Calculated properties

Task: estimate the rev-vdW-DF2//r2SCAN+rVV10 result for (cyclopentadienyl)tris(dimethylamido)hafnium adsorbed on bare Mo(110) (1.12 nm² cell) (remark: this method missed its lab check on desorption).
Answer: molecular ΔE_ads (negative for binding) -2.89 eV

Q: What does transition-state theory on ωB97M-V//r2SCAN+rVV10 give for the reaction [C4H9S]* + HfI4 → I* + [C4H9S]HfI3 at a full inhibitor layer of butanethiol (bound by BuSH + OH* → C4H9S* + H2O; 3.3 per nm²) on amorphous HfO₂ surface with an OH density of 6.7 nm⁻² (surface cell area 1.19 nm², p = 10 Pa) (remark: not checked against measurements; from a constrained structure, not a true saddle; in the adsorbed product the ligand only bridges to the surface; one patch of a glass that a learned potential made; with estimated vibrations)?
A: The log10 of the net turnover frequency in s⁻¹ at 150 °C, neglecting competing reactions is 3.4, the log10 of the net turnover frequency in s⁻¹ at 250 °C, neglecting competing reactions is 3.9 and the log10 of the net turnover frequency in s⁻¹ at 350 °C, neglecting competing reactions is 3.9.

Q: What does transition-state theory on r2SCAN+rVV10 give for the reaction Sr-O + H2O → Sr-OH + H-O of one molecule with one Sr-O bond in SrTiO₃ with an amorphous structure (one representative site: d(Sr–O) = 2.59 Å, attacked Sr neighbors 7 O, leaving O neighbors 1 Ti + 3 Sr, ∠Sr–O–X = 89°, 97°, 110° from this bond) (remark: not checked against measurements; a learned potential made the glass; other bonds change too; the search is unsure in glasses with a metal; the attacked bond doesn't fully break; no tunnelling or back reaction)?
A: The log10 of the first-order rate constant in s⁻¹ at 400 °C for a molecule adjacent to the bond is 12.5, the reaction rate per bond at 400 °C in equilibrium with a gas reservoir at 1 bar (log10 of the value in s⁻¹) is 4.0, the log10 of the first-order rate constant in s⁻¹ at 900 °C for a molecule adjacent to the bond is 13.1 and the reaction rate per bond at 900 °C in equilibrium with a gas reservoir at 1 bar (log10 of the value in s⁻¹) is 4.4.

Task: estimate the rev-vdW-DF2//r2SCAN+rVV10 result for dicobalt hexacarbonyl tert-butylacetylene adsorbed on a free monolayer of MoS2, with one top S in 16 missing (undissociated, 0.72 molecules/nm²) (remark: not checked against measurements).
Answer: adsorption energy E_ads (negative = exothermic) -0.84 eV